First-principles data

In3GaN2As2 (space group P-4m2), +2% biaxial strain in the (100) plane | MACE-MPA-0 (machine-learned potential) | volume: 20.8 Å³ per atom
GaInAsBi (space group P3m1) | SCAN (remark: doubtful: it includes the strain energy of another functional's geometry) | formation energy: -0.15 eV per atom
Fe₆CoPtNi₂ (space group P4mm) | MACE-MPA-0 (machine-learned potential) | lowest optical phonon at the zone centre (negative if imaginary): 61.40 cm⁻¹
InAlO₃ (space group R32) | MACE-MPA-0+D3(BJ) (machine-learned potential) | bulk modulus: 194 GPa
ZrW₂ (space group Fd3̄m), -2.4% biaxial strain in the (001) plane | MACE-MPA-0 (machine-learned potential) | energy relative to the unstrained cell: 21.64 meV/atom | mean in-plane stress, positive in tension: -7.768 GPa
PbAl₂ZrO₆ (space group P4/mmm) | DFT-LDA (remark: doubtful: it includes the strain energy of another functional's geometry) | formation energy: -2.87 eV per atom
Co₄Cu (space group Cm), -3% uniaxial strain along [100], other dimensions held | DFT (PBEsol) (remark: doubtful) | energy relative to the unstrained cell: 11.39 meV/atom
GeSi2C2Sn (space group Imm2) | PET-OMAD-S (machine-learned potential) (remark: without LO-TO splitting) | highest zone-center phonon frequency: 743 cm⁻¹
W3Mo3Co7 (space group R3m), +1% uniaxial strain along [0001] | EAM (force field) | energy relative to the unstrained cell: 0.954 meV/atom | uniaxial stress, positive in tension: 2.234 GPa
Hf3WO8 (space group P-4m2) | PET-OMat-S (machine-learned potential) | volume: 11.0 Å³ per atom
hcp Rh (space group P63/mmc) | GFN1-xTB (tight binding) | lowest optical phonon at the zone centre (negative if imaginary): 91.59 cm⁻¹
ZnN₂H₄Se (space group P2₁) | DFT (PBEsol) | mean electron effective mass: 0.47 electron masses